First-principles data

At the Boltzmann equation in r2SCAN+U level, AlCoSm2O6 (R-3) (temperature: 300) shows an average κ_lat (r2SCAN+U, 300 K) of 4.14 W m⁻¹ K⁻¹, a lattice thermal conductivity along the least conductive direction at 300 K (BTE, r2SCAN+U) of 3.78 W m⁻¹ K⁻¹, a ratio of maximum to minimum directional lattice thermal conductivity at 300 K from the Boltzmann transport equation with r2SCAN+U of 1.29, a mode-averaged phonon linewidth normalized by frequency at 300 K in r2SCAN with a Hubbard U correction of 3.0 % and a wave-like tunneling fraction of the lattice thermal conductivity at 300 K from the Boltzmann transport equation with r2SCAN+U of 9 %.